GaAu$_{2}$ [P6$_{3}$/mmc] was studied in LDA (remark: doubtful: it includes the strain energy of another functional's geometry), where its formation energy equals -0.1 eV atom⁻¹.
Within PBE, AlGa$_{2}$Fe$_{2}$Lu [P6/mmm] is found to have a formation energy of -0.3 eV atom⁻¹.
Co$_{9}$NbTa$_{2}$ [R3m] was studied in r2SCAN (remark: doubtful: it includes the strain energy of another functional's geometry), where its formation energy equals -0.1 eV atom⁻¹.
Within PBE, ZrSiC$_{2}$ [P3m1] is found to have a formation energy of -0.1 eV atom⁻¹.
BiAg$_{3}$ [Pm-3m] was studied in revPBE (remark: doubtful: it includes the strain energy of another functional's geometry), where its formation energy equals 0.2 eV atom⁻¹.
Within SCAN, FeBi$_{2}$LaO$_{6}$ [R3] (remark: doubtful: it includes the strain energy of another functional's geometry) is found to have a formation energy of -1.9 eV atom⁻¹.
Within MACE-MPA-0 (machine-learned potential), Nb$_{2}$BaO$_{6}$ [P4/mmm] is found to have a formation energy of -2.9 eV atom⁻¹.
Within LDA, AlGaNAs [R3m] is found to have a formation energy of -0.4 eV atom⁻¹.
Measurements on ZnS (F-43m) find a formation enthalpy of -206 kJ/mol, or -1.068 eV/atom (sphalerite, 298 K). zinc-blende ZnS was studied in r2SCAN, where its formation energy equals -1.0 eV atom⁻¹.
Within PBE+U, Mn2MoO6 [P42/mnm] is found to have a formation energy of -2.0 eV atom⁻¹.
Within PBE, CoGe$_{2}$ [P-3m1] is found to have a formation energy of 0.0 eV atom⁻¹.
Within PET-OMAD-S (machine-learned potential), MoW$_{2}$GeSi$_{5}$ [Cm] is found to have a formation energy of -0.4 eV atom⁻¹.
CoZnO2 [P3m1] was studied in r2SCAN (remark: not the ground state; doubtful: it includes the strain energy of another functional's geometry), where its formation energy equals -1.4 eV atom⁻¹.
CdSnO2 [I4mm] was studied in PBEsol+D3(BJ), where its formation energy equals -1.2 eV atom⁻¹.
HfAl$_{2}$BaO$_{6}$ [R32] was studied in PBEsol, where its formation energy equals -3.0 eV atom⁻¹.
Within PBEsol, Cr$_{3}$FeS$_{8}$ [R-3] is found to have a formation energy of -0.6 eV atom⁻¹.
Zn$_{4}$Ni$_{2}$Ir$_{11}$C$_{6}$ [Pmmm] was studied in PBE, where its formation energy equals 0.5 eV atom⁻¹.
Within r2SCAN, ordered ZnS$_{0.5}$Se$_{0.5}$ [P6$_{3}$mc] (remark: doubtful: it includes the strain energy of another functional's geometry) is found to have a formation energy of -0.9 eV atom⁻¹.
Within PBE, In$_{2}$AgCoBa [I4mm] (remark: doubtful: it includes the strain energy of another functional's geometry) is found to have a formation energy of -0.1 eV atom⁻¹.
Within MACE-MPA-0 (machine-learned potential), Ta$_{3}$HfN$_{4}$ [P-6m2] is found to have a formation energy of -1.3 eV atom⁻¹.
Hf2Si3C3Sn2 [R3m] was studied in PET-OMat-S (machine-learned potential) (remark: doubtful: it includes the strain energy of another functional's geometry), where its formation energy equals 0.4 eV atom⁻¹.
Sn5C2Ge3 [I-4m2] was studied in r2SCAN (remark: doubtful: it includes the strain energy of another functional's geometry), where its formation energy equals 0.5 eV atom⁻¹.
Experiment gives AlTi (L10 (γ), P4/mmm) a formation enthalpy of -75.3 kJ/mol (298 K). Within PET-OMAD-S (machine-learned potential), AlTi [Pnma] is found to have a formation energy of -0.4 eV atom⁻¹.
Within SevenNet-0 (machine-learned potential), K5NBr2 [P4/mmm] is found to have a formation energy of -0.7 eV atom⁻¹.
Within PBE, TlGeI3 [P21/m] is found to have a formation energy of -0.6 eV atom⁻¹.
Sn$_{4}$PbTe$_{5}$ [I4/mmm] was studied in PET-OMAD-S (machine-learned potential), where its formation energy equals -0.3 eV atom⁻¹.
PbGeSeS$_{3}$ [P1] was studied in PBEsol, where its formation energy equals -0.2 eV atom⁻¹.
Zr$_{2}$SnHfO$_{6}$Te$_{2}$ [Fmm2] was studied in PBEsol, where its formation energy equals -2.3 eV atom⁻¹.
In$_{7}$As$_{2}$Sb$_{5}$ [R3m] was studied in LDA, where its formation energy equals -0.1 eV atom⁻¹.
Within PBE, Ca$_{3}$PCl$_{3}$ [Pm-3m] (remark: doubtful: it includes the strain energy of another functional's geometry) is found to have a formation energy of -2.1 eV atom⁻¹.
CoAgCu4 [Cm] was studied in LDA (remark: doubtful: it includes the strain energy of another functional's geometry), where its formation energy equals 0.3 eV atom⁻¹.
In experiments on GaS (P63/mmc), the formation enthalpy is -50 kcal/mol (298 K). GaS [P-6m2] was studied in PBE (remark: doubtful: it includes the strain energy of another functional's geometry), where its formation energy equals -0.6 eV atom⁻¹.